At the LAK on r2SCAN geometries level, an O atom (bonded to 2 In and 1 Ga; to 2 In and 2 Ga without the defect; 2.53 Å from the defect) at an O vacancy holding one H (charge -1; as H on metal; the missing O was bonded to 3 Ga; nearest metals Ga at 1.9 Å, Ga at 2.4 Å, Ga at 2.5 Å, Ga at 2.7 Å and Zn at 3.4 Å) in amorphous InGaZnO4 (cooled at 3 K/ps) (remark: such values missed their lab check; a learned potential made the glass; it may ionize in a larger cell; metals trap two of the electrons, and in HSE06 such forms are almost never as stable as charge +1) shows a ¹⁷O quadrupole coupling constant (C_Q) of 3.82 MHz.